DFT results

HSE gives Mg₃W₂Mo₃N₁₀ (P6₃/mmc) a calculated smallest valence-to-conduction band separation at the same k-point of 1.25 eV. HSE06+D3 gives CdTiSiO₅ (C2/c) a calculated smallest valence-to-conduction band separation at the same k-point of 4.38 eV, a calculated fundamental gap including spin–orbit effects of 4.29 eV, a ρ_calc of 5.01 g/cm³ and an E_hull (compound itself excluded from the hull) of 3 meV per atom.